DFT results

DFT-LDA gives PtMnAs [F-43m, no. 216] (NM calculation) (remark: doubtful) a density of states within about 0.4 eV of the Fermi level of 2.350 states/eV per atom.

r2SCAN+SOC gives Ti2ZrHf3N6 [P-1, no. 2] a density of states within about 0.4 eV of the Fermi level of 0.361 states/eV per atom.

AM05 gives AlB6N4Sb3 [Cm, no. 8] a density of states within about 0.4 eV of the Fermi level of 0.168 states/eV per atom.

r2SCAN meta-GGA gives Ta2TiHfSi8 [Pm, no. 6] (under biaxial strain of -2.4% in the (001) plane) a density of states within about 0.4 eV of the Fermi level of 0.373 states/eV per atom, an energy relative to the unstrained cell of 19.78 meV/atom and a mean in-plane stress, positive in tension of -9.137 GPa.

r2SCAN+rVV10 predicts that TaNbMo2S8 [Pm] (-1.2% uniaxial strain along [010]) has a density of states within about 0.4 eV of the Fermi level of 0.461 states/eV per atom.

DFT (PBE) predicts that NbV2TiO8 [Cmm2, no. 35] (strained +1.5% in shear between [001] and [100]) has a density of states within about 0.4 eV of the Fermi level of 0.376 states/eV per atom, a spin polarisation near the Fermi level of 93.60 %, a largest spin moment on one atom of 1.409 μB, an energy relative to the unstrained cell of 0.797 meV/atom and a shear stress of 1.518 GPa.

DFT-LDA gives NbSi2C3 [P3m1, no. 156] ((11-20)-plane biaxial strain: -3.6%, cell clamped out of plane) a density of states within about 0.4 eV of the Fermi level of 0.289 states/eV per atom, an energy relative to the unstrained cell of 51.83 meV/atom and a mean in-plane stress, positive in tension of -21.49 GPa.

r2SCAN meta-GGA predicts that MoNb7N8 [Pmm2, no. 25] (under biaxial strain of +2.4% in the (010) plane) has a density of states within about 0.4 eV of the Fermi level of 0.226 states/eV per atom, an energy relative to the unstrained cell of 26.49 meV/atom and a mean in-plane stress, positive in tension of 16.24 GPa.